Computed values

Task: estimate the HSE06 hybrid DFT result for N on Si's site next to Se on Si's site in diamond cubic Si (space group Fd-3m) (charge 0, spin 1/2, about C3v symmetry, nucleus: Si with 4 Si at 2.35 to 2.41 Å, 5.91 Å from the atom with the most spin, mean of 6 alike) (remark: the cell is far too small for this state; sensitive to the k-mesh; the isotropic part lacks core polarization).
Answer: isotropic ²⁹Si hyperfine coupling a -14.5 MHz and axial ²⁹Si hyperfine coupling b (A∥ = a + 2b) -0.50 MHz

Q: What does r2SCAN on HSE06 geometries give for a pair made of a chlorine-on-carbon substitution and a vanadium-on-silicon substitution in 4H-silicon carbide (4H polytype, charge -1, spin 3/2, on the hexagonal site of C and the hexagonal site of Si, about Cs symmetry, nucleus: Si with 4 C at 1.84 to 1.91 Å, 2.78 Å from the atom with the most spin) (remark: the isotropic part lacks core polarization)?
A: The isotropic ²⁹Si hyperfine coupling a is -10.4 MHz and the axial ²⁹Si hyperfine coupling b (A∥ = a + 2b) is 0.81 MHz.